First-principles data

crystal; symmetry; theory; ΔE_f [eV per atom]
Ba8CaZn7As8F8; I-4m2, No. 119; PBEsol; -1.94